Formula & Symmetry & Case & Theory & Result \\
\hline
rhombohedral perovskite KNbO$_{3}$ & - & - & PBEsol0 & calculated band gap 4.48 eV \\
ReSSe & P-3m1 & - & LDA & density of states within about 0.2 eV of the Fermi level 0.627 states/eV per atom \\
KBiHf$_{2}$O$_{6}$ & Amm2 & 15 GPa & r2SCAN & calculated smallest direct gap 4.654 eV \\
Ge$_{3}$C$_{5}$ & P$\bar{4}$3m & - & optB86b-vdW & hole mass (harmonic mean over directions) 0.535 m_e \\